DFT results

Ba$_5$Ge$_2$Br$_2$ (space group #64) by DFT-HSE06 => computed least direct gap 0.46 eV, computed band gap with spin-orbit coupling 0.41 eV
ZrTi$_2$PdN (space group #123) by DFT-r2SCAN => interband ε2 (0.5 eV) 44, interband ε2 (0.75 eV) 32, interband ε2 (1 eV) 26, interband ε2 (1.25 eV) 27, interband ε2 (1.5 eV) 26, interband ε2 (2 eV) 16
FeCr2V3(PO4)6 (space group P1) by r2SCAN+U => volume 11.7 Å³ per atom
TiRh$_4$Ir (space group #65) by DFT-r2SCAN => electrons per atom (filled shells, Ti 3d) 2.8, band centre from the Fermi level (filled shells, Ti 3d) -2.52 eV, electrons per atom (filled shells, Rh 4d) 8.2, band centre from the Fermi level (filled shells, Rh 4d) -2.85 eV, electrons per atom (filled shells, Ir 5d) 7.8, band centre from the Fermi level (filled shells, Ir 5d) -3.36 eV